Calculated properties

r²SCAN molecular dynamics predicts that the recoil ejection of N from the surface of GaN(10$\bar{1}$0) surface without adsorbates (kick 50° from the outward normal at a random open azimuth to the N atom, which has 3 N-Ga bonds to the surface and is outermost, 0.99 nm² cell at 0 K, one trajectory after a recoil of 8.592 eV) has a normal kinetic energy of the N atom at 7.93 fs of 3.32 eV, a normal kinetic energy of the N atom at 15.35 fs of 2.36 eV, a normal kinetic energy of the N atom at 25.76 fs of 1.56 eV, a normal kinetic energy of the N atom at 36.53 fs of 1.08 eV, a normal kinetic energy of the N atom at 52 fs of 0.67 eV and a normal kinetic energy of the N atom at 69.11 fs of 0.45 eV. r²SCAN molecular dynamics predicts that the recoil ejection of N from the surface of HfN(100) surface without adsorbates (outermost N atom with 5 N-Hf bonds to the surface, 9.171 eV recoil along the outward surface normal, 0.82 nm² cell, 0 K, single trajectory) has a normal kinetic energy of the N atom at 4.86 fs of 8.43 eV, a normal kinetic energy of the N atom at 10.07 fs of 6.80 eV, a normal kinetic energy of the N atom at 14.99 fs of 5.04 eV, a normal kinetic energy of the N atom at 22.26 fs of 2.75 eV, a normal kinetic energy of the N atom at 32.68 fs of 1.23 eV and a normal kinetic energy of the N atom at 45.15 fs of 0.66 eV. r²SCAN molecular dynamics gives the recoil ejection of N from the surface of TiN(100) surface without adsorbates (kick 25° from the outward normal at a random open azimuth to the N atom, which has 5 N-Ti bonds to the surface and is outermost, 0.71 nm² cell at 0 K, one trajectory after a recoil of 11.89 eV) a normal kinetic energy of the N atom at 5.01 fs of 8.78 eV, a normal kinetic energy of the N atom at 9.64 fs of 7.22 eV, a normal kinetic energy of the N atom at 14.8 fs of 5.24 eV, a normal kinetic energy of the N atom at 21.84 fs of 3.23 eV, a normal kinetic energy of the N atom at 30.16 fs of 1.95 eV and a normal kinetic energy of the N atom at 41.08 fs of 1.25 eV.